G0W0 with spin-orbit coupling run on BiRb2F5 in P4mm finished: calculated band gap = 7.19 eV
r2SCAN run on Mg3InSb3 in P63mc finished: average volume per atom = 29.2 Å³/atom